Calculated properties

hydroxylated (0001) surface of α-Al₂O₃ with a bridging OH coverage of 15.3 per nm², ordered monolayer of the aminosilane C12H29NSi (O-H* + R-SiMe2(NMe2) → O-SiMe2R* + HNMe2, R = octyl), 2-molecule cell, 2.04 molecules/nm²; BEEF-vdW on rev-vdW-DF2 geometries (remark: this kind of calculation missed its lab check; such changes were mostly too negative); change in work function after coating, taken as the vacuum-level step with band bending neglected 0.63 eV